Computed values

Formula; Symmetry; Functional; E_f [eV per atom]
Y2RuNi; P4/mmm; MS-B86bl; -0.33